DFT results

DFT-r2SCAN gives InLa3Si (space group Fmm2) a states at the Fermi level per eV per atom of its element (La 5d) of 0.70, a states at the Fermi level per eV per atom of its element (La 4f) of 0.062, a states at the Fermi level per eV per atom of its element (In 5s) of 0.017, a states at the Fermi level per eV per atom of its element (In 5p) of 0.27 and a states at the Fermi level per eV per atom of its element (Si 3p) of 0.15.
DFT-r2SCAN predicts that CsNpO6Pt (space group Imma) has a states at the Fermi level per eV per atom of its element (Pt 5d) of 0.34, a states at the Fermi level per eV per atom of its element (Np 6d) of 0.006, a states at the Fermi level per eV per atom of its element (Np 5f) of 4.68 and a states at the Fermi level per eV per atom of its element (O 2p) of 0.097.
r²SCAN+U predicts that Ca2Mn2O5 (space group Cm) has a states at the Fermi level per eV per atom of its element (Ca 3d) of 0.003, a states at the Fermi level per eV per atom of its element (Mn 3d) of 0.15 and a states at the Fermi level per eV per atom of its element (O 2p) of 0.046.
DFT-r2SCAN predicts that BaMg11Zn (space group C2/m) has a states at the Fermi level per eV per atom of its element (Ba 5d) of 1.09 and a states at the Fermi level per eV per atom of its element (Zn 3d) of 0.003.
DFT-r2SCAN gives YbAu4 (space group I4/m) a states at the Fermi level per eV per atom of its element (Yb 5d) of 0.47, a states at the Fermi level per eV per atom of its element (Yb 4f) of 3.38 and a states at the Fermi level per eV per atom of its element (Au 5d) of 0.056.
DFT-r2SCAN gives Y4Pd12Ga (space group Im-3m) a states at the Fermi level per eV per atom of its element (Y 4d) of 0.13, a states at the Fermi level per eV per atom of its element (Pd 4d) of 0.047, a states at the Fermi level per eV per atom of its element (Ga 4s) of 0.036 and a states at the Fermi level per eV per atom of its element (Ga 4p) of 0.28.
DFT-r2SCAN predicts that Au2InSr8 (space group C2/m) has a states at the Fermi level per eV per atom of its element (Sr 4d) of 0.66, a states at the Fermi level per eV per atom of its element (Au 5d) of 0.028, a states at the Fermi level per eV per atom of its element (In 5s) of 0.019 and a states at the Fermi level per eV per atom of its element (In 5p) of 1.00.
DFT-r2SCAN predicts that Al3AuIrNiZr3 (space group P-6) has a states at the Fermi level per eV per atom of its element (Zr 4d) of 0.37, a states at the Fermi level per eV per atom of its element (Ni 3d) of 0.18, a states at the Fermi level per eV per atom of its element (Ir 5d) of 0.19, a states at the Fermi level per eV per atom of its element (Au 5d) of 0.072 and a states at the Fermi level per eV per atom of its element (Al 3p) of 0.13.
DFT-r2SCAN predicts that LiPd2Sn4Yb (space group Amm2) has a states at the Fermi level per eV per atom of its element (Yb 5d) of 0.40, a states at the Fermi level per eV per atom of its element (Yb 4f) of 0.91, a states at the Fermi level per eV per atom of its element (Pd 4d) of 0.17, a states at the Fermi level per eV per atom of its element (Sn 5s) of 0.083 and a states at the Fermi level per eV per atom of its element (Sn 5p) of 0.32.
DFT-r2SCAN predicts that AlC3V4 MAX phase has a states at the Fermi level per eV per atom of its element (V 3d) of 0.73, a states at the Fermi level per eV per atom of its element (Al 3p) of 0.072 and a states at the Fermi level per eV per atom of its element (C 2p) of 0.028.
DFT-r2SCAN gives AcIInO6 (space group P312) a states at the Fermi level per eV per atom of its element (In 5s) of 0.005, a states at the Fermi level per eV per atom of its element (In 5p) of 0.001, a states at the Fermi level per eV per atom of its element (Ac 6d) of 0.026, a states at the Fermi level per eV per atom of its element (Ac 5f) of 0.010, a states at the Fermi level per eV per atom of its element (I 5p) of 0.001 and a states at the Fermi level per eV per atom of its element (O 2p) of 0.072.
DFT-r2SCAN predicts that CaGaIn (space group C2/m) has a states at the Fermi level per eV per atom of its element (Ca 3d) of 0.38, a states at the Fermi level per eV per atom of its element (In 5s) of 0.081, a states at the Fermi level per eV per atom of its element (In 5p) of 0.25, a states at the Fermi level per eV per atom of its element (Ga 4s) of 0.072 and a states at the Fermi level per eV per atom of its element (Ga 4p) of 0.25.